Computed values

With HSE12s, we obtain for a free-standing 2D crystal of ordered Zr0.75Ti0.25S2 [R-3m] (1-layer slab) an electron affinity of 5.44 eV. With PBEsol+D3(BJ), we obtain for the Ca2LaBiO6 (11-20) surface [R-3] (t_film = 12.0 Å) an electron affinity of 3.63 eV. Calculations on the (11-20) surface of In5N4P [R3m] (5.4 Å film) with LDA yield an electron affinity of 4.75 eV. With vdW-DF2, we obtain for the ordered Mg0.25Cd0.25Zn0.5Te (11-20) surface [P3m1] (t_film = 11.0 Å) an electron affinity of 4.08 eV. Calculations on the (11-20) surface of TlGeSbBr6 [P312] (14.3 Å film) with HISS yield an electron affinity of 3.52 eV. With HSEsol, we obtain for a free-standing 2D crystal of Si2Se [Cmcm] (1-layer slab) an electron affinity of 4.54 eV. With r2SCAN+D3(BJ), we obtain for the (110) surface of Sr2SnO4 [Cmce] (7.8 Å film) an electron affinity of 2.15 eV. With HSE06, we obtain for the HgZn2Se3 (010) surface [Cc] (t_film = 6.2 Å) an electron affinity of 3.82 eV.